Computed values

| formula | space group | system | method | remark | result |
|---|---|---|---|---|---|
| fluorite-type cobalt disilicide | Fm-3m | Mn atom occupying a Co lattice site (Mn_{Co}), substituted fraction x = 1/8 | AM05 | - | density of states within about 0.4 eV of the Fermi level 0.438 states/eV per atom; spin polarisation near the Fermi level -6.29 %; net spin moment of the cell 1.538 μB; largest spin moment on one atom 1.173 μB |
| R8 germanium | R-3 | substitutional Ga dopant (Ga_{Ge}) (site 1 of 2), substituted fraction x = 1/32 | GFN1-xTB (tight binding) | - | density of states within about 0.4 eV of the Fermi level 0.218 states/eV per atom |
| HfZrCN | R3m | Mo atom occupying a Hf lattice site (Mo_{Hf}), substituted fraction x = 1/7 | DFT-PBEsol | - | density of states within about 0.4 eV of the Fermi level 0.230 states/eV per atom |
| ordered Ta0.5Nb0.5C | R-3m | neutral Ta on the Nb site (Ta_{Nb}), supercell of 28 atoms | DFT-r2SCAN | - | density of states within about 0.4 eV of the Fermi level 0.315 states/eV per atom |
| ScRuP | P-62m | - | DFT-PBE | - | density of states within about 0.4 eV of the Fermi level 0.358 states/eV per atom |
| BiTaN2S | P-6m2 | neutral S vacancy (6-fold site), 30-atom cell | DFT-r2SCAN | - | density of states within about 0.4 eV of the Fermi level 0.189 states/eV per atom |
| CuPt-type GaAs0.5Sb0.5 | - | Ge atom occupying an As lattice site (Ge_{As}), substituted fraction x = 1/7 | PBE+D3(BJ) | - | density of states within about 0.4 eV of the Fermi level 0.132 states/eV per atom |
| HfTiCSi | Pmn21 | - | MS2 | - | density of states within about 0.4 eV of the Fermi level 0.359 states/eV per atom |
| Ga3AsSb2 | P3m1 | - | DFT-PBEsol | doubtful | density of states within about 0.4 eV of the Fermi level 0.051 states/eV per atom |
| TaV2N3 | P-6m2 | - | AM05 | - | density of states within about 0.4 eV of the Fermi level 0.168 states/eV per atom |
| HfZrNb2O8 | Pm | - | DFT-PBEsol | doubtful | density of states within about 0.4 eV of the Fermi level 0.421 states/eV per atom |
| C15 NbCo2 | - | - | DFT-PBE | - | density of states within about 0.4 eV of the Fermi level 1.585 states/eV per atom; spin polarisation near the Fermi level -3.25 % |
| Li2Mg(100) slab | Cmcm | slab thickness = 7.3 Å | DFT-PBEsol | doubtful | density of states within about 0.4 eV of the Fermi level 0.586 states/eV per atom |
| A15 Ta3Sn | - | neutral Ta vacancy (V_{Ta}), supercell of 32 atoms | DFT (LDA) | doubtful: the average over energy may be far from the value at the Fermi level itself, and can even change the other way | density of states within about 0.4 eV of the Fermi level 0.877 states/eV per atom |
| RuCuAl12 | Amm2 | Zn atom occupying an Al lattice site (Zn_{Al}) (next to 9 Al and 2 Ru), substituted fraction x = 1/48 | r²SCAN+D3(BJ)-ATM | - | density of states within about 0.4 eV of the Fermi level 0.378 states/eV per atom |
| ZrTiNO | R3m | neutral Ti vacancy (V_{Ti}), supercell of 28 atoms | DFT-PBEsol | - | density of states within about 0.4 eV of the Fermi level 0.366 states/eV per atom |